formula & space group & method & remark & energy of mixing from Hg2GeTe4 and Zn2GeTe4 in the I-4 structure [meV/atom] \\
\hline
ZnHg3Ge2Te8 & C2 & BLYP+D3 & doubtful: it includes the strain energy of another functional's geometry & 5.892 \\